CaLu2O4 (Cmcm) / DFT-r2SCAN (remark: without LO-TO splitting) / maximum zone-center phonon frequency (no LO-TO splitting): 625 cm^-1
Ba2CaO3 (P-3m1) / DFT-r2SCAN (remark: without LO-TO splitting) / maximum zone-center phonon frequency (no LO-TO splitting): 445 cm^-1
ordered Mg0.75Cd0.25Se (P-43m) / r2SCAN+rVV10 (remark: without LO-TO splitting) / maximum zone-center phonon frequency (no LO-TO splitting): 305 cm^-1
SrPtSb (P-6m2) / r2SCAN+rVV10 (remark: without LO-TO splitting) / maximum zone-center phonon frequency (no LO-TO splitting): 192 cm^-1